Computed values

Cs2HfSe3 (No. 12); PBE; net magnetic moment μ 0.00 μ_B/atom
LaGdFe2O6 (No. 26); r2SCAN+U (remark: the magnetic order is undecided); net magnetic moment μ 0.00 μ_B/atom
CuTe2Cl (No. 14); PBE; net magnetic moment μ 0.00 μ_B/atom
Rb2CdO2 (Pbcn); r²SCAN; net magnetic moment μ 0.00 μ_B/atom